Crystal  System  Functional  Remark  Result
a-InZnO (In:Zn = 2:1)  In atom (neighbours O at 2.02, 2.04, 2.29, 2.30 and 2.31 Å; nearest metal Zn at 3.11 Å; 5.12 Å from the defect) at an O vacancy with one H 2.7 Å away (charge 0; as H on metal; the missing O was bonded to 3 In; the metals nearest to the vacant site are In at 1.7 Å, Zn at 2.4 Å, In at 2.5 Å, Zn at 2.5 Å and Zn at 3.2 Å)  r2SCAN meta-GGA  not checked against measurements; a learned potential made the glass; the structure isn't a minimum in HSE06; it may ionize in a larger cell; this method's Ga and In couplings were 30 to 70% too small in two measured radicals; the isotropic part lacks core polarization; this form is never the stable one in HSE06  ¹¹⁵In hyperfine tensor average (A_xx + A_yy + A_zz)/3 24.3 MHz; ¹¹⁵In HFCC (smallest-magnitude principal component) 23.9 MHz; ¹¹⁵In A-tensor principal value (middle by absolute value) 24.0 MHz; principal ¹¹⁵In hyperfine coupling constant of greatest magnitude 25.0 MHz
amorphous indium gallium zinc oxide with an atomic ratio of In:Ga:Zn = 2:1:1  metal with the most spin at an O vacancy (charge +1)  LAK on r²SCAN geometries  not checked against measurements; a learned potential made the glass; the isotropic part lacks core polarization; such forms are almost never the stable ones; some sites may ionize in a larger cell  mean ¹¹⁵In Fermi-contact coupling over 18 sites that are In 2510 MHz; isotropic hyperfine coupling constant (hfcc) of indium-115, minimum for the 18 sites in which that atom is indium 1203 MHz; ¹¹⁵In isotropic hyperfine constant A_iso (highest of the 18 sites at which that atom is In) 4073 MHz; site-to-site 1σ variation in the isotropic hyperfine coupling of ¹¹⁵In over the 18 sites where that is In 1033 MHz; ¹¹⁵In isotropic hfc, mean over 11 sites where it bonds to 4 O 2899 MHz
amorphous In-Ga-Zn oxide (In:Ga:Zn = 1:1:2)  In atom (neighbours O at 2.08, 2.08, 2.21, 2.24, 2.32 and 2.45 Å; nearest metal Zn at 2.96 Å; 7.18 Å from the defect) at an O vacancy holding one H (charge 0; as H on metal; the missing O was bonded to 2 Ga and 1 Zn; nearest metals Ga at 1.5 Å, Zn at 2.0 Å, In at 3.0 Å, Zn at 3.2 Å and Zn at 3.3 Å)  LAK on r²SCAN geometries  not checked against measurements; a learned potential made the glass; the isotropic part lacks core polarization; this form is never the stable one in HSE06  ¹¹⁵In hyperfine tensor average (A_xx + A_yy + A_zz)/3 54.7 MHz; ¹¹⁵In HFCC (smallest-magnitude principal component) 52.5 MHz; ¹¹⁵In A-tensor principal value (middle by absolute value) 52.6 MHz; principal ¹¹⁵In hyperfine coupling constant of greatest magnitude 58.8 MHz
amorphous indium gallium zinc oxide with an atomic ratio of In:Ga:Zn = 5:1:6  In atom (neighbours O at 2.09, 2.18, 2.19 and 2.27 Å; nearest metal Zn at 3.03 Å; 1.96 Å from the defect) with the most spin in its sphere at an O vacancy with one H 3.5 Å away (charge 0; as H on metal; the missing O was bonded to 3 In; the metals nearest to the vacant site are In at 2.0 Å, In at 2.3 Å, In at 2.5 Å, In at 2.8 Å and Zn at 3.4 Å)  LAK on r²SCAN geometries  not checked against measurements; a learned potential made the glass; it may ionize in a larger cell; the isotropic part lacks core polarization; this form is never the stable one in HSE06  ¹¹⁵In hyperfine tensor average (A_xx + A_yy + A_zz)/3 2856 MHz; ¹¹⁵In HFCC (smallest-magnitude principal component) 2772 MHz; ¹¹⁵In A-tensor principal value (middle by absolute value) 2779 MHz; principal ¹¹⁵In hyperfine coupling constant of greatest magnitude 3016 MHz
InGaZnO4 in the amorphous phase  In atom (neighbours O at 2.11, 2.12, 2.19, 2.19 and 2.30 Å; nearest metal Zn at 3.09 Å; 4.18 Å from the defect) at an O vacancy with one H 2.7 Å away (charge 0; as H on metal; the missing O was bonded to 1 In, 1 Ga and 1 Zn; the metals nearest to the vacant site are In at 2.0 Å, Zn at 2.1 Å, Zn at 2.3 Å, Zn at 3.1 Å and In at 3.2 Å)  LAK on r²SCAN geometries  not checked against measurements; a learned potential made the glass; the structure isn't a minimum in HSE06; it may ionize in a larger cell; the isotropic part lacks core polarization; this form is never the stable one in HSE06  ¹¹⁵In hyperfine tensor average (A_xx + A_yy + A_zz)/3 107 MHz; ¹¹⁵In HFCC (smallest-magnitude principal component) 105 MHz; ¹¹⁵In A-tensor principal value (middle by absolute value) 106 MHz; principal ¹¹⁵In hyperfine coupling constant of greatest magnitude 108 MHz
amorphous In-Zn oxide (In:Zn = 1:1)  In atom (neighbours O at 2.10, 2.14, 2.20, 2.23, 2.26 and 2.39 Å; nearest metal Zn at 2.89 Å; 5.44 Å from the defect) at an O vacancy holding one H (charge 0; as H on metal; the missing O was bonded to 1 In and 2 Zn; nearest metals Zn at 1.8 Å, Zn at 1.9 Å, In at 2.7 Å, Zn at 3.2 Å and Zn at 3.7 Å)  LAK on r²SCAN geometries  not checked against measurements; a learned potential made the glass; the isotropic part lacks core polarization; this form is never the stable one in HSE06  ¹¹⁵In hyperfine tensor average (A_xx + A_yy + A_zz)/3 26.9 MHz; ¹¹⁵In HFCC (smallest-magnitude principal component) 25.9 MHz; ¹¹⁵In A-tensor principal value (middle by absolute value) 26.8 MHz; principal ¹¹⁵In hyperfine coupling constant of greatest magnitude 28.2 MHz